Formula, Space group, Theory, Result
BeAm2Si2O7, P-421m, r2SCAN shifted to the HSE06 gap, "real part of the refractive index at 589 nm with the electric field perpendicular to c 2.23; n (E ∥ c, λ = 589 nm) 2.05"
monoclinic Ac2MgTiS6, C2/m, r2SCAN shifted to the HSE06 gap, refractive index at 4° from [001] at a wavelength of 589 nm 3.28; 589 nm index of refraction with vibration direction approximately normal to (100) 3.47; real part of the refractive index for E ∥ b at 589 nm 3.62